According to DFT-r2SCAN, Ta8Nb5 (P-1) has an electrons per atom (filled shells, Ta 5d) of 3.9, a band centre from the Fermi level (filled shells, Ta 5d) of -1.71 eV, an electrons per atom (filled shells, Nb 4d) of 4.4 and a band centre from the Fermi level (filled shells, Nb 4d) of -1.68 eV.